Computed values

Task: estimate the LDA result for calcium-doped Hf0.5Zr0.5O2 in the polar Pca2_1 phase, Ca on 3.12% of cation sites with compensating V_O on 1.56% of O sites ((111) film at +1% biaxial strain, one quasi-random Zr16Hf15CaO63 cell, single domain, axis 1 the long one and 3 along the polarization as counted from fluorite) (remark: not checked against measurements).
Answer: elastic constant C44 82 GPa, elastic constant C55 82 GPa and elastic constant C66 116 GPa

Q: What does r2SCAN give for polar orthorhombic (Pca21) Hf0.5Zr0.5O2 with Si on 6.25% of the cation sites ((111) film at -1% biaxial strain, one quasi-random Hf15Zr15Si2O64 cell, single domain, axis 1 the long one and 3 along the polarization as counted from fluorite) (remark: not checked against measurements)?
A: The elastic constant C44 is 83 GPa, the elastic constant C55 is 37 GPa and the elastic constant C66 is 97 GPa.

Task: estimate the HSE06 result for La-doped ferroelectric orthorhombic HfO2 (Pca2_1) with 12.5% of the cations substituted, the dopants clustered on neighboring sites and charge-compensating vacancies on 3.12% of the O sites (stress-free, Hf28La4O62 cell, single domain, axis 1 the long one and 3 along the polarization as counted from fluorite) (remark: not checked against measurements; the polar phase is strongly distorted).
Answer: elastic constant C44 66 GPa, elastic constant C55 59 GPa and elastic constant C66 96 GPa

Q: What does r²SCAN+rVV10 give for polar orthorhombic (Pca21) ZrO2 with Fe on 12.5% of the cation sites and compensating vacancies on 3.12% of the O sites (stress-free, one quasi-random Zr28Fe4O62 cell, single domain, axis 1 the long one and 3 along the polarization as counted from fluorite) (remark: not checked against measurements)?
A: The elastic constant C44 is 67 GPa, the elastic constant C55 is 56 GPa and the elastic constant C66 is 81 GPa.

Q: What does LDA give for HfO2:Ce (Pca2₁, Ce on 9.38% of cation sites) (stress-free, one quasi-random Hf29Ce3O64 cell, single domain, axis 1 the long one and 3 along the polarization as counted from fluorite) (remark: not checked against measurements)?
A: The elastic constant C44 is 91 GPa, the elastic constant C55 is 92 GPa and the elastic constant C66 is 130 GPa.

Q: What does r²SCAN+rVV10 give for polar orthorhombic (Pca21) HfO2 with Ti on 6.25% of the cation sites ((001) film at +1% biaxial strain, one quasi-random Hf30Ti2O64 cell, single domain, axis 1 the long one and 3 along the polarization as counted from fluorite) (remark: not checked against measurements)?
A: The elastic constant C44 is 91 GPa, the elastic constant C55 is 77 GPa and the elastic constant C66 is 124 GPa.

Q: What does r2SCAN give for polar Pca2₁ ZrO2 with cation-site fractions of 6.25% La and 6.25% Nb ((001) film at -2% biaxial strain, one quasi-random Zr28La2Nb2O64 cell, single domain, axis 1 the long one and 3 along the polarization as counted from fluorite) (remark: not checked against measurements)?
A: The elastic constant C44 is 82 GPa, the elastic constant C55 is 85 GPa and the elastic constant C66 is 129 GPa.

Task: estimate the PBEsol result for polar o-phase (Pca21) Hf0.5Zr0.5O2 containing uncompensated O vacancies at a site concentration of 3.12% (stress-free, one quasi-random Hf16Zr16O62 cell, single domain, axis 1 the long one and 3 along the polarization as counted from fluorite) (remark: not checked against measurements).
Answer: elastic constant C44 86 GPa, elastic constant C55 89 GPa and elastic constant C66 128 GPa

Q: What does r²SCAN+rVV10 give for calcium-doped HfO2 in the polar Pca2_1 phase, Ca on 3.12% of cation sites with compensating V_O on 1.56% of O sites ((111) film at 0% biaxial strain, one quasi-random Hf31CaO63 cell, single domain, axis 1 the long one and 3 along the polarization as counted from fluorite) (remark: not checked against measurements)?
A: The elastic constant C44 is 93 GPa, the elastic constant C55 is 90 GPa and the elastic constant C66 is 128 GPa.

Q: What does HSE06 give for polar orthorhombic (Pca21) HfO2 with Sc on 6.25% of the cation sites and F on 3.12% of the anion sites (stress-free, one quasi-random Hf30Sc2O62F2 cell, single domain, axis 1 the long one and 3 along the polarization as counted from fluorite) (remark: not checked against measurements)?
A: The elastic constant C44 is 96 GPa, the elastic constant C55 is 89 GPa and the elastic constant C66 is 130 GPa.

Q: What does LDA give for scandium-doped HfO2 in the polar Pca2_1 phase, Sc on 12.5% of cation sites with compensating V_O on 3.12% of O sites ((001) film at +2% biaxial strain, one quasi-random Hf28Sc4O62 cell, single domain, axis 1 the long one and 3 along the polarization as counted from fluorite) (remark: not checked against measurements)?
A: The elastic constant C44 is 79 GPa, the elastic constant C55 is 71 GPa and the elastic constant C66 is 101 GPa.

Q: What does r2SCAN give for Nb,N-codoped polar orthorhombic HfO2 (Pca2₁) with Nb on 6.25% of cation sites and N on 3.12% of anion sites (stress-free, one quasi-random Hf30Nb2O62N2 cell, single domain, axis 1 the long one and 3 along the polarization as counted from fluorite) (remark: not checked against measurements)?
A: The elastic constant C44 is 96 GPa, the elastic constant C55 is 90 GPa and the elastic constant C66 is 132 GPa.

Q: What does PBEsol give for polar o-phase (Pca21) Hf0.5Zr0.5O2 containing uncompensated O vacancies at a site concentration of 3.12% ((001) film at +2% biaxial strain, one quasi-random Hf16Zr16O62 cell, single domain, axis 1 the long one and 3 along the polarization as counted from fluorite) (remark: not checked against measurements)?
A: The elastic constant C44 is 82 GPa, the elastic constant C55 is 75 GPa and the elastic constant C66 is 108 GPa.

Q: What does PBEsol give for barium-doped HfO2 in the polar Pca2_1 phase, Ba on 3.12% of cation sites with compensating V_O on 1.56% of O sites ((001) film at -1% biaxial strain, one quasi-random Hf31BaO63 cell, single domain, axis 1 the long one and 3 along the polarization as counted from fluorite) (remark: not checked against measurements)?
A: The elastic constant C44 is 90 GPa, the elastic constant C55 is 91 GPa and the elastic constant C66 is 127 GPa.

Task: estimate the PBEsol result for indium-doped HfO2 in the polar Pca2_1 phase, In on 6.25% of cation sites with compensating V_O on 1.56% of O sites ((001) film at -2% biaxial strain, one quasi-random Hf30In2O63 cell, single domain, axis 1 the long one and 3 along the polarization as counted from fluorite) (remark: not checked against measurements).
Answer: elastic constant C44 88 GPa, elastic constant C55 93 GPa and elastic constant C66 133 GPa

Task: estimate the LDA result for gadolinium-doped HfO2 in the polar Pca2_1 phase, Gd on 6.25% of cation sites with compensating V_O on 1.56% of O sites ((111) film at +1% biaxial strain, one quasi-random Hf30Gd2O63 cell, single domain, axis 1 the long one and 3 along the polarization as counted from fluorite) (remark: not checked against measurements).
Answer: elastic constant C44 86 GPa, elastic constant C55 81 GPa and elastic constant C66 119 GPa